DFT results

PtLi2Cl6 [No. 162] / TASK / calculated excess of the least direct gap over the band gap in TASK: 0.03 eV
CaCs2Cl4 [No. 139] / TASK / calculated excess of the least direct gap over the band gap in TASK: 0.10 eV